Computed values

Within r²SCAN, CuSbSe(010) surface (Pnma) (6.1 Å film) is found to have an average nearest-neighbour interatomic distance of 2.407 Å, a film thickness (nucleus to nucleus) of 4.461 Å and a min. internuclear distance of 2.282 Å.

Within PBEsol, a (110) film of Au2Al (about 8 Å thick, with Mg for the outermost Al) is found to have an average nearest-neighbour interatomic distance of 2.573 Å, a thickness d from the bottommost to the topmost atom of 6.987 Å and a nearest-neighbour distance from a substitution site to the rest of the slab of 2.650 Å.

Within PBEsol, AlFe3Ge(10-11) surface (R-3m) (12.6 Å film) is found to have an average nearest-neighbour interatomic distance of 2.410 Å, a film thickness (nucleus to nucleus) of 11.65 Å and a min. internuclear distance of 2.348 Å.

A film, in (110) orientation, of Au2NiZn (about 8 Å thick, with Pd for the outermost Au) was studied in PBEsol, where its average nearest-neighbour interatomic distance equals 2.462 Å, its thickness d from the bottommost to the topmost atom equals 6.162 Å and its nearest-neighbour distance from a substitution site to the rest of the slab equals 2.503 Å.

Within r²SCAN, the (0001) surface of Fe2Co2Ge (R-3m) (12.4 Å film) is found to have an average nearest-neighbour interatomic distance of 2.387 Å, a film thickness (nucleus to nucleus) of 11.30 Å and a min. internuclear distance of 2.345 Å.

The (0001) surface of SnTe2 (P-3m1) (22.8 Å film) was studied in PBEsol, where its average nearest-neighbour interatomic distance equals 3.011 Å, its film thickness (nucleus to nucleus) equals 20.33 Å and its min. internuclear distance equals 2.972 Å.

AgGaOS(001) surface (P2_1/c) (11.6 Å film) was studied in r²SCAN, where its average nearest-neighbour interatomic distance equals 2.056 Å, its film thickness (nucleus to nucleus) equals 11.09 Å and its min. internuclear distance equals 1.733 Å.

Within r²SCAN, CoCu4Ni3(11-20) surface (R3m) (6.2 Å film) is found to have an average nearest-neighbour interatomic distance of 2.398 Å, a film thickness (nucleus to nucleus) of 4.934 Å and a min. internuclear distance of 2.333 Å.

Within r²SCAN, half-Heusler AsIrTi(110) surface (8.3 Å film) is found to have an average nearest-neighbour interatomic distance of 2.474 Å, a film thickness (nucleus to nucleus) of 6.494 Å and a min. internuclear distance of 2.401 Å.

The (110) surface of Mg2Y2Cu (Ibam) (11.5 Å film) was studied in r²SCAN, where its average nearest-neighbour interatomic distance equals 2.809 Å, its film thickness (nucleus to nucleus) equals 10.37 Å and its min. internuclear distance equals 2.672 Å.

CaGa2Sr(110) surface (Amm2) (9.1 Å film) was studied in PBEsol, where its average nearest-neighbour interatomic distance equals 2.847 Å, its film thickness (nucleus to nucleus) equals 7.669 Å and its min. internuclear distance equals 2.598 Å.

The (001) surface of LaVO4 (I41/a) (14.8 Å film) was studied in HSE06, where its average nearest-neighbour interatomic distance equals 1.829 Å, its film thickness (nucleus to nucleus) equals 13.67 Å and its min. internuclear distance equals 1.671 Å.